{"compound": "Si(100)-(2×1), with one Cl on each dimer atom", "system": "etch step (*O)2(*SiCl)SiCl + Cl2(g) → (*O)2SiCl2 + *SiCl2 (Cl2 breaking the Si-Si dimer bond; O inserted in two of its back bonds), 1.18 nm² cell", "method": "rev-vdW-DF2//r2SCAN+rVV10", "remark": "not checked against measurements", "binding energy of the reactant to the surface (negative if bound) [eV]": -0.15, "E(product) − E(separated reactants) [eV]": -2.69}
{"compound": "Ge(111) whose top-layer Ge atoms each carry one H", "system": "etch step (*Ge)3Ge(NH2) + HF(g) → (*Ge)2GeF(NH2) + *GeH (HF breaking the Ge-Ge back bond), 1.25 nm² cell", "method": "HSE06-D3(BJ)//r2SCAN+rVV10", "remark": "not checked against measurements", "initial-state adsorption energy E_ads (negative values indicate binding) [eV]": -0.63, "E(product) − E(separated reactants) [eV]": 0.60}
{"compound": "beta-ZrF4 (100)", "system": "ligand transfer F* + In(CH3)3 → CH3* + InF(CH3)2, which hands CH3 to a top Zr atom (originally bonded to 6 F), 1.54 nm² cell", "method": "r2SCAN+rVV10", "remark": "not checked against measurements", "initial-state adsorption energy E_ads (negative values indicate binding) [eV]": -1.17, "ΔE (separated reactants → separated products) [eV]": 1.03, "ΔE_rxn (separated reactants → adsorbed products, before desorption) [eV]": -1.05, "reaction energy of the product desorption step [eV]": 2.08}
{"compound": "α-cristobalite SiO2(101) with 4.9 single silanols per nm²", "system": "reaction O-SiMe(NMe2)2* + NH3 → O-SiMe(NH2)(NMe2)* + HNMe2 (co-reactant's ligand exchange; following O-H* + SiMe(NMe2)3 → O-SiMe(NMe2)2* + HNMe2; the grafted Si is bonded to one O of the surface), 1.63 nm² cell", "method": "HSE06-D3(BJ)//r2SCAN+rVV10 with a CCSD(T) cluster correction", "remark": "not checked against measurements", "initial-state adsorption energy ΔE_ads (negative if energetically favourable) [eV]": -0.66, "reaction energy with reactants and products at infinite separation [eV]": 0.06, "energy of the adsorbed products relative to the separated reactants, prior to desorption [eV]": -0.33, "energy cost of releasing the product molecule from the surface into the gas phase [eV]": 0.39}